Compound  System  Method  Remark  Lowest single-hop migration barrier of F, charge +1 [eV]
F_O in amorphous In-Ga oxide (In:Ga = 1:5)  average over sites  DFT-r2SCAN  a learned potential made the glass; not checked against measurements; a lower hop is often missed; one hop doesn't show how mobile it is  1.34